r²SCAN+D4 predicts that LaAu5 (P6/mmm) has a mean density of states in a window of roughly ±0.4 eV centred on E$_F$ of 0.513 states/eV per atom.